Mg randomly substituted for Ru in RuAl (Pm-3m) (6.1 per 100 lattice sites, or 12% of the Ru sites) was studied in DFT (PBEsol), where its typical spacing from one magnesium atom to the closest other magnesium atom equals 3.83 Å, its typical shortest Mg–Ru distance for each Mg atom equals 2.84 Å, its typical shortest Mg–Al distance for each Mg atom equals 2.68 Å, its typical spacing from one ruthenium atom to the closest other ruthenium atom equals 2.97 Å, its typical shortest Ru–Al distance for each Ru atom equals 2.51 Å and its typical spacing from one aluminum atom to the closest other aluminum atom equals 2.84 Å.